Computed values

MgB2Ge2 (space group Pnnm, orthorhombic) was studied in MACE-MPA-0 (machine-learned potential), where its bulk modulus equals 88 GPa.

LiAg (space group Pm-3m) (on the lattice of MgAg) was studied in AM05, where its bulk modulus equals 21 GPa.

Within MACE-MPA-0 (machine-learned potential), ZrV4N5 (space group R-3m) is found to have a bulk modulus of 244 GPa.

Within SevenNet-l3i5 (machine-learned potential), CsCl-type RuTi is found to have a bulk modulus of 241 GPa.